Simulation summary

Task: estimate the SevenNet-0 (machine-learned potential) result for ordered In₀.₇₅Ga₀.₂₅Sb (Pm3̄m, cubic) (remark: doubtful: the cell and its end members may not have kept one structure).
Answer: energy of mixing ΔE_mix (reference states: InSb and GaSb, both in space group Fm3̄m) 11.26 meV/atom